Formula; Functional; C-C distance in the transition state (breaking bond) [Å]; Magnitude of the transition state's imaginary frequency (rigid slab) [cm-1]; Net Bader charge on the adsorbate in the transition state [e]; Zero-point correction to the forward barrier [eV]
breakdown of OCHC(C)CHO already adsorbed on iridium (100) into CCCHO* and HCO*; rev-vdW-DF2; 1.88; 261; -1.05; -0.12
reaction cyclo[CCCCHCHCH]* → CCHCHCHCC* on Si/Ti-terminated C54-TiSi2(131) (axes a < b < c); rev-vdW-DF2; 1.99; 318; -3.22; -0.10